crystal  symmetry  theory  result
Na₅NpO₄  C2/m  r²SCAN  hole eff. mass (25° from [101]) 7.4 m_e; m*h,b 16 m_e; hole eff. mass (14° from [101̄]) 37 m_e
AgMgRhF₆  P3̄1c  r²SCAN  hole effective mass mh* in the (001) plane 7.0 m_e; hole effective mass along the c axis 3.4 m_e
Ba₂CuUO₆  I4/mmm  r²SCAN  hole effective mass mh* in the (001) plane 0.98 m_e; hole effective mass along the c axis 35 m_e
dihydroxyaluminum sodium carbonate  Imma  r²SCAN  hole effective mass along the c axis 4.8 m_e; a-axis hole effective mass 7.2 m_e; m*h,b 21 m_e
Cs₄B₉S₉  P1̄  r²SCAN  hole eff. mass (6° from [101]) 4.8 m_e; hole mass 7° off the (010) normal 28 m_e
K₂InVCl₆  P1̄  r2SCAN+U+rVV10  valence-band hole effective mass at an angle of 7° to a 0.57 m_e; hole effective mass at 26 degrees from the direction perpendicular to the ab plane 1.3 m_e; hole mass 10° off the (010) normal 1.5 m_e
C11H16Cl3N5Pd  P-1  r2SCAN+rVV10  valence-band hole effective mass at an angle of 14° to a 10 m_e; mh* (6° from b) 17 m_e
Cs₃RbAg₂F₉  P3̄m1  r²SCAN  hole effective mass mh* in the (001) plane 3.8 m_e; hole effective mass along the c axis 4.7 m_e
Na₂TeI₆  R3̄  r2SCAN+rVV10  hole effective mass mh* in the (001) plane 2.9 m_e; hole effective mass along the c axis 1.5 m_e
RbAuNpS₃  Cmcm  r2SCAN+rVV10  a-axis hole effective mass 1.5 m_e; hole effective mass along the c axis 1.9 m_e; m*h,b 16 m_e
LuO(NO3)  Aem2  r2SCAN+rVV10  m*h,b 0.80 m_e; hole effective mass along the c axis 11 m_e; a-axis hole effective mass 13 m_e
TlWAsO₆  Ima2  r²SCAN  m*h,b 2.1 m_e; a-axis hole effective mass 4.5 m_e; hole effective mass along the c axis 4.9 m_e
La2FeCrO6  P21/c  r2SCAN+U  m*h,b 3.9 m_e; m* of holes at 15° from the normal to (100) 5.2 m_e; hole mass 15° off the c-axis 6.1 m_e
TlSc₃(BO₃)₄  R32  r²SCAN  hole effective mass mh* in the (001) plane 5.0 m_e; hole effective mass along the c axis 7.1 m_e
TlY₂F₇  Cmmm  r²SCAN  m*h,b 4.9 m_e; hole effective mass along the c axis 6.2 m_e; a-axis hole effective mass 12 m_e
Na₃HF₂  Immm  r²SCAN  a-axis hole effective mass 1.2 m_e; m*h,b 43 m_e
tin dioxide  I4/m  r²SCAN  hole effective mass mh* in the (001) plane 15 m_e; hole effective mass along the c axis 12 m_e
C₂₁H₁₄O₂Se  P1  r2SCAN+rVV10  valence-band hole effective mass at an angle of 7° to a 5.8 m_e; hole eff. mass (8° from [011̄]) 24 m_e; hole eff. mass (10° from [111]) 27 m_e
Na3PaGe2Se6  C2/m  r2SCAN+rVV10  a-axis hole effective mass 0.52 m_e; m*h,b 0.62 m_e; hole effective mass mh* normal to the (001) plane 4.7 m_e
Rb₃ZnCl₅  I4/mcm  r2SCAN+rVV10  hole effective mass mh* in the (001) plane 6.0 m_e; hole effective mass along the c axis 10 m_e
CaZr(AsO₄)₂  C2/m  r²SCAN  m*h,b 1.4 m_e; hole mass 9° off the c-axis 12 m_e; m* of holes at 9° from the normal to (100) 43 m_e
CsCaHfF₇  Cmcm  r²SCAN  m*h,b 8.6 m_e; a-axis hole effective mass 15 m_e
GST-427  R3̄m  r2SCAN+rVV10  hole effective mass mh* in the (001) plane 0.052 m_e; hole effective mass along the c axis 1.3 m_e
CsTlCO₃  C2/m  r²SCAN  hole effective mass at 13 degrees from the direction perpendicular to the ab plane 4.5 m_e; m*h,b 4.8 m_e; valence-band hole effective mass at an angle of 13° to a 21 m_e
Pb₂RuCl₈  C2/m  r2SCAN+rVV10  m*h,b 1.8 m_e; valence-band hole effective mass at an angle of 3° to a 4.3 m_e; hole effective mass at 3 degrees from the direction perpendicular to the ab plane 21 m_e
K₃Nb₂AsSe₁₁  Cc  r2SCAN+rVV10  hole effective mass along [101̄] 3.5 m_e; m*h,b 12 m_e; hole eff. mass (22° from [101]) 15 m_e
Nb5O12F  Pmma  r²SCAN  m*h,b 1.2 m_e; a-axis hole effective mass 6.7 m_e; hole effective mass along the c axis 13 m_e
lithium nickel phosphate  Cmcm  r2SCAN+U  a-axis hole effective mass 1.1 m_e; hole effective mass along the c axis 2.3 m_e; m*h,b 2.6 m_e
Na₂PuSe₂S  C2/m  r²SCAN  m*h,b 0.61 m_e; hole mass 5° off the c-axis 3.4 m_e; m* of holes at 5° from the normal to (100) 5.2 m_e
RbAgC₂  P4/mmm  r²SCAN  hole effective mass mh* in the (001) plane 3.1 m_e; hole effective mass along the c axis 0.52 m_e
Li2Ba2SbP  P-6m2  r2SCAN+rVV10  hole effective mass mh* in the (001) plane 0.38 m_e; hole effective mass along the c axis 0.90 m_e
Ag₂CdGeTe₂Se₂  C2  r2SCAN+rVV10  m* of holes at 29° from the normal to (100) 0.64 m_e; m*h,b 0.72 m_e; hole mass 29° off the c-axis 0.98 m_e